DFT results

Q: What does scattering in proportion to the density of states in r2SCAN with spin-orbit coupling give for Sr5Pb3 (space group I4/mcm, No. 140) (temperature: 300)?
A: The Seebeck coefficient S at 300 K and zero doping for a scattering rate proportional to the density of states is -93 μV/K.